Computed values

formula  symmetry  case  method  remark  result
V2NbTa2C5  R3m  neutral V vacancy (site 1 of 2), 40-atom cell  HSE  -  density of states within about 0.4 eV of the Fermi level 0.285 states/eV per atom
YZn2Al2  No. 139  indium dopant on an aluminum site (In(Al)), 1 in 10  r²SCAN  -  density of states within about 0.4 eV of the Fermi level 0.256 states/eV per atom
4H-NbSe2  -  -  r2SCAN+D3(BJ)  -  density of states within about 0.4 eV of the Fermi level 0.721 states/eV per atom
Mo3Re2S10  No. 8  -  rev-vdW-DF2  doubtful: the average over energy may be far from the value at the Fermi level itself, and can even change the other way  density of states within about 0.4 eV of the Fermi level 0.376 states/eV per atom
Ca2Ag2Al3  C2/m  Pd substituting for Ag, 1 in 12  GGA-PBEsol  -  density of states within about 0.4 eV of the Fermi level 0.484 states/eV per atom
Zr5AlSn3  No. 193  -  HSE  -  density of states within about 0.4 eV of the Fermi level 0.512 states/eV per atom
Hf2ZrNbS8  P-3m1  P substituting for S (site 1 of 4), 1 in 24  rVV10  -  density of states within about 0.4 eV of the Fermi level 0.309 states/eV per atom
Mn4BrClI10  No. 44  -  vdW-DF-cx  -  density of states within about 0.4 eV of the Fermi level 0.670 states/eV per atom; spin polarisation near the Fermi level 77.15 %; largest spin moment on one atom 3.961 μB